Calculated properties

[HSE06] As dangling bond (backed by two Ga and one In) with O in place of the As near the interface of Al2O3 on In0.5Ga0.5As(110), 1.0 Å into In0.5Ga0.5As from interface 2, the lower-side (110) In0.5Ga0.5As–Al2O3 interface (remark: one site in one model; one charge is only metastable; the defect moves or rebonds away from this site; a nearby site is lower; a lower state of another sort isn't counted; includes a wider rearrangement of the stack; this method missed its lab check): Fermi level position above the In0.5Ga0.5As VBM where the stable charge state changes between 0 and -1 = 1.11 eV